{"formula": "tetragonal ZnAuZr", "sg": "I4mm", "xc": "r2SCAN", "remark": "without LO-TO splitting", "ω_max(Γ) [1/cm]": 191}
{"formula": "tetragonal BiCa4SeSI", "sg": "I-4m2", "xc": "r2SCAN", "volume [Å^3/atom]": 29.6}
{"formula": "In2Ga3P3As2", "sg": "R3m", "case": "+0.5% biaxial strain in the (11-20) plane", "xc": "PBEsol", "volume [Å^3/atom]": 23.4}
{"formula": "tetragonal Cu2SrSiS4", "sg": "I-42m", "case": "biaxially strained by +3.6% in the (001) plane", "xc": "SevenNet-0 (machine-learned potential)", "volume [Å^3/atom]": 20.0}
{"formula": "cubic IrRuNb6", "sg": "Pm-3", "xc": "PET-OMAD-S (machine-learned potential)", "volume [Å^3/atom]": 16.7}
{"formula": "2H-YCuO2", "sg": "P63/mmc", "xc": "evGW0@r2SCAN", "calculated lowest direct band-gap energy E_dir [eV]": 3.907}
{"formula": "monoclinic Ga2Ba2O5", "sg": "C2/m", "xc": "r2SCAN+D3(BJ)-ATM", "remark": "doubtful", "harmonic average of the effective mass of holes over crystal directions [mₑ]": 1.395}
{"formula": "LaMgPd2Zn", "sg": "I-4m2", "xc": "r2SCAN+SOC", "calculated E_gap [eV]": 0.00}
{"formula": "Mg4AuCu", "sg": "I422", "xc": "PET-MAD-S 1.6 (machine-learned potential)", "heat of formation [eV/atom]": -0.28}
{"formula": "tetragonal TaYAs", "sg": "I4/mmm", "xc": "PET-OMAD-S (machine-learned potential)", "softest optical mode frequency at q = 0 (negative if unstable) [1/cm]": 111.7}
{"formula": "CsCaSbCl6", "sg": "P312", "xc": "PBEsol", "remark": "without LO-TO splitting", "ω_max(Γ) [1/cm]": 257}
{"formula": "hexagonal Nb5MoN6", "sg": "P-6m2", "xc": "MACE-MPA-0 (machine-learned potential)", "B0 [GPa]": 328}
{"formula": "tetragonal In2CdTi2Zr", "sg": "I4/mmm", "case": "lattice fixed to that of ZrTi2ZnIn2", "xc": "r2SCAN", "remark": "without LO-TO splitting", "ω_max(Γ) [1/cm]": 266}
{"formula": "triclinic GaAuTe2", "sg": "P1", "case": "biaxially strained by -1% in the (001) plane", "xc": "PET-OMat-S+D3(BJ) (machine-learned potential)", "remark": "without LO-TO splitting", "ω_max(Γ) [1/cm]": 236}
{"formula": "monoclinic La3NOS2", "sg": "C2/m", "xc": "PBEsol", "low-frequency dielectric constant": 18.3}
{"formula": "trigonal PbNa2Cl6", "sg": "P-3m1", "xc": "HSE06", "calculated lowest direct band-gap energy E_dir [eV]": 2.751}